GaAl4InP3Sb3 in Pm, no. 6; DFT (r2SCAN); me* 0.39 m0
Pt12AuSb3 in P4/mmm; OFR2; D(E) averaged from about 0.4 eV below to about 0.4 eV above EF 0.556 states/eV per atom
NiCuAl4 in P-3m1, no. 164; EAM (force field) (remark: doubtful: it relaxed to a cell whose proportions differ from the given one's by over 8%; without LO-TO splitting); ω_max(Γ) 299 cm^-1
TiVCrMn in P4mm, no. 99, (110) surface, d_slab = 6.1 Å; DFT (PBEsol) (remark: doubtful); magnetic moment per atom 0.42 Bohr magnetons per atom
Hf2ZrSiC4 in P3m1, no. 156; hybrid DFT (HSE06); me* 0.68 m0
GaAlS2Se in Cm, Pb substituting for Al, 1 in 6; DFT (r2SCAN); substitution energy E_sub 2.86 eV
Cr2AuSe4 in Fd-3m, no. 227; hybrid DFT (HSE06); D(E) averaged from about 0.4 eV below to about 0.4 eV above EF 0.274 states/eV per atom; spin polarization around the Fermi energy 23.96 %; maximum local spin moment 3.150 μB
Zn2In3 in P4/mbm, no. 127, (100) surface, d_slab = 7.2 Å; r2SCAN+SOC; E_surf 0.43 J m-2